Simulation summary

In₂Ga₂PAs₃ (Pmm2, #25) / DFT (PBEsol) / cell parameter a 4.101 Å / unit-cell parameter b 8.233 Å / cell length c 5.838 Å / mass per unit volume 5.263 g/cc / avg. NN distance r_NN 2.471 Å / mean bond length at the Ga site for 4-fold coordination 2.454 Å
In₁₂P₆BiSb₄As (Cm, #8) / DFT (PBEsol) / V/N 30 A^3/atom
Cs5Sr2Bi2Sb (I4mm) / DFT (PBE) / formation enthalpy -0.5 eV per atom
Al₂Cu, (110)-oriented film, t ≈ 12 Å, outermost Al atoms replaced with Pt / DFT (PBEsol) / avg. NN distance r_NN 2.438 Å / separation of the outermost nuclei along the surface normal 10.65 Å / distance from a substituted site to the nearest host atom in the film 2.465 Å